Simulation summary

ordered Hf<sub>0.5</sub>Zr<sub>0.5</sub>O<sub>2</sub> (Pc, No. 7), Si substituting for Hf paired with Sr substituting for Hf, polar orthorhombic polymorph, Hf/Zr ordered in alternate (001) layers, net charge -2, local symmetry C1; RPBE at r2SCAN's lattice; mean separation of the defect's silicon atom from 4 neighbouring oxygen atoms: 1.691 Å
rutile TiO<sub>2</sub> with 2 Sc_Ti and 1 V_O per 8-f.u. cell, most stable configuration found, (110)-oriented film coherently strained on SnO<sub>2</sub>, Cm symmetry, ideal rutile axes with a ≤ b; DFT-PBEsol (remark: not checked against measurements; for one orientation of the dopants; the film keeps a shear from its dopants' order); a-axis lattice constant: 4.598 Å; unit-cell dimension b: 4.661 Å; unit cell parameter c: 3.214 Å